| compound | space group | system | theory | remark | result |
|---|---|---|---|---|---|
| hexagonal gallium nitride (0001)A/rhombohedral yttrium oxyfluoride (0001) heterojunction | - | - | r2SCAN+rVV10 with HSE06 band edges | - | valence offset (film less substrate) 0.413 eV; conduction offset (film less substrate) -3.05 eV |
| BaMg3Ge2 | C2/m | partner: Al(111) | a learned potential, on a structure that it relaxed and DFT didn't | - | work of adhesion to Al(111) by a learned potential, on a structure that it relaxed and DFT didn't 0.88 J/m² |
| Ru3Si on amorphous ZrO2 | - | - | r2SCAN | a learned potential made the glass | work function of the parted electrode 4.47 eV; unrelaxed work of separation 1.99 J/m² |
| Hf0.6Ga0.4O1.8/4H-SiC interface | - | - | r2SCAN with hybrid band edges | a learned potential made the glass; this method failed a lab check: barrier for electrons | electron barrier 0.288 eV |
| wolframite nickel tungstate (120)/monoclinic bismuth vanadate (010) interface | - | - | r2SCAN+rVV10 | - | work of separation 0.758 J/m²; shortest distance across 1.97 Å; interface dipole 0.333 eV |
| rhombohedral chromium(III) chloride (0001)/rock-salt magnesium oxide (100) interface | - | - | r2SCAN+rVV10 | - | work of separation 0.324 J/m²; shortest distance across 3.05 Å; interface dipole -0.0411 eV |
| palladium(111) bonded to α-cristobalite-structured silica(101) | - | - | r2SCAN+rVV10 | - | spacing 2.29 Å |
| iridium monosilicide/indium arsenide (110) Schottky junction | - | - | r2SCAN | - | interface energy 1.22 J/m² |